Simulation summary

the reactant complex of the gas-phase protolysis In(CH3O)(CH3)2 + CH3OH → In(CH3O)2(CH3) + CH4, singlet by ωB97X-D3(BJ) -> distance between the H and C atoms that become bonded in the reaction 3.63 Å, Mayer bond order of the H–C bond formed in the reaction 0.00
the transition state of the gas-phase protolysis B(CH3)(OH)2 + H2O → B(OH)3 + CH4, singlet path by ωB97X-D3(BJ) -> forming H–C bond length 1.41 Å, Mayer bond order of the forming H-C bond 0.39
gas-phase protolytic release of cyclopentadiene from CpRu(CO)2Et by HBr, leaving Ru(C₂H₅)Br(CO)₂ by ωB97X-D3(BJ) -> d(H–C) of the new bond in the second product 1.11 Å, Mayer bond order between the newly bonded H and C atoms in the second product 0.92
reactant complex (RC) of the protolysis Ta(CH₃)₃Cl₂(g) + HBr(g) → Ta(CH₃)₂BrCl₂(g) + CH₄(g), 2S+1 = 1 by ωB97X-D3(BJ) -> distance between the H and C atoms that become bonded in the reaction 3.40 Å, Mayer bond order of the H–C bond formed in the reaction 0.00
the product complex of the gas-phase protolysis MnCp2 + CH3C(O)OH → Mn(CH3C(O)O)Cp + CpH, sextet by ωB97X-D3(BJ) -> distance between the H and C atoms that become bonded in the reaction 1.10 Å, Mayer bond order of the H–C bond formed in the reaction 0.89
transition state of the gas-phase protolysis NiCp(NO) + HI → NiI(NO) + CpH, singlet reaction channel by ωB97X-D3(BJ) (remark: spin-contaminated) -> forming H–C bond length 1.65 Å, Mayer bond order of the forming H-C bond 0.24
the transition state of the gas-phase protolysis Pt(CH2CHCH2)2 + HI → Pt(CH2CHCH2)I + CH3CHCH2, singlet path, step 2 of 2 by ωB97X-D3(BJ) -> distance between the H and C atoms that become bonded in the reaction 1.75 Å, Mayer bond order of the H–C bond formed in the reaction 0.28
the transition state of the gas-phase protolysis Rh(EtCp)(chd) + HCOOH → Rh(HCOO)(chd) + EtCpH, singlet path; EtCpH: 1-ethylcyclopentadiene, chd: 1,3-cyclohexadiene by ωB97X-D3(BJ) -> forming H–C bond length 1.40 Å, Mayer bond order of the forming H-C bond 0.44
the transition state of the gas-phase protolysis Al(CH3CH(CH3)O)(CH3O)(CH3) + CH3OH → Al(CH3CH(CH3)O)(CH3O)2 + CH4, singlet path by ωB97X-D3(BJ) -> forming H–C bond length 1.48 Å, Mayer bond order of the forming H-C bond 0.39
product complex of the gas-phase protolysis MgCp2 + HCl → MgCpCl + CpH, 2S+1 = 1 by ωB97X-D3(BJ) -> distance between the H and C atoms that become bonded in the reaction 1.10 Å, Mayer bond order of the H–C bond formed in the reaction 0.90